First-principles data

2H-WSe$_2$ (P63/mmc) substitutionally doped with fluorine to 3.2×10²⁰ cm⁻³ (1% of the selenium sites), bulk layered crystal, periodic array of neutral dopants, at the undoped r2SCAN+rVV10 lattice, site symmetry m by r²SCAN+rVV10 (remark: not checked against measurements; another form is close in energy, and other methods may prefer it) -> ⟨d$_{NN}$⟩ around F 2.369 Å, shortest nearest-neighbour bond length at the fluorine atom 2.167 Å, maximum nearest-neighbor (NN) distance d$_{max}$ of F 2.772 Å, magnitude of the F off-centring from the lattice site 0.50 Å, total magnetization per dopant atom 1 μB, average first-nearest-neighbor (1NN) distance at the host site prior to substitution 2.533 Å